trigonal ordered WS0.5Se1.5 (#156), point defect As_S, 1 of 4 replaced
functional: PBE+D3(BJ)
substitution energy: 1.97 eV

trigonal In6P3SbAs2 (#157), point defect S_P, 1 of 9 replaced
functional: DFT (r2SCAN)
remark: doubtful: it includes the strain energy of another functional's geometry
substitution energy: -0.09 eV

epsilon-indium(II) selenide (#187), point defect Si_In (site 2 of 2), 1 of 16 replaced
functional: PET-OMat-S+D3(BJ) (machine-learned potential)
substitution energy: 1.17 eV

orthorhombic MoNbZr2N4 (#25), point defect Ta_Nb, 1 of 4 replaced
functional: MACE-MPA-0 (machine-learned potential)
substitution energy: -0.03 eV

rhombohedral Zn7S4Se2Te (#160), point defect Bi_Zn (site 5 of 7), 1 of 21 replaced
functional: DFT-PBEsol
substitution energy: 2.70 eV

trigonal ordered W0.5Mo0.5STe (#156), vanadium substituting for W, 1 of 4 replaced
functional: MACE-MPA-0 (machine-learned potential)
remark: doubtful: it includes the strain energy of another functional's geometry
substitution energy: -0.26 eV

rhombohedral Sn3MoS8 (#166), point defect Sb_Sn, 1 of 6 replaced
functional: DFT-PBE
substitution energy: 0.18 eV

trigonal Al3GaIn2N6 (#156), point defect S_N (site 4 of 6), 1 of 18 replaced
functional: MACE-MPA-0 (machine-learned potential)
substitution energy: 0.97 eV

TaNbC2 (P-6m2), S substituting for C (next to 3 Nb and 2 Ta), 1 in 16
functional: DFT-PBE
remark: doubtful: it includes the strain energy of another functional's geometry
substitution energy: 1.29 eV

LaCu2Si2 (I4/mmm), Zn substituting for Cu, 1 in 10
functional: MACE-MPA-0 (machine-learned potential)
substitution energy: 0.20 eV

monoclinic Mo3VTe8 (#6), point defect Br_Te (site 4 of 8), 1 of 16 replaced
functional: DFT (r2SCAN)
remark: doubtful: it includes the strain energy of another functional's geometry
substitution energy: -0.45 eV

ZrCl3 (P63/mcm), Sn substituting for Zr, 1 in 6
functional: PBE+D3(BJ)
substitution energy: 2.00 eV

tetragonal ordered Ge0.5Si2.5N4 (#82), point defect Ga_Si (site 1 of 2), 1 of 10 replaced
functional: PET-OMat-S (machine-learned potential)
substitution energy: 2.69 eV

orthorhombic AlGa2N3 (#71), point defect Ti_Ga, 1 of 10 replaced
functional: MACE-MPA-0 (machine-learned potential)
substitution energy: -2.85 eV

orthorhombic WMg (#65), point defect Cd_Mg, doped at 1 in 18, biaxially strained by -1% in the (010) plane
functional: DFT (r2SCAN)
remark: doubtful: it includes the strain energy of another functional's geometry
substitution energy: 0.11 eV

tetragonal ordered AlP0.6As0.4 (#119), point defect Si_Al (next to 4 As), 1 of 25 replaced
functional: PET-MAD-S 1.6+D3(BJ) (machine-learned potential)
substitution energy: 0.93 eV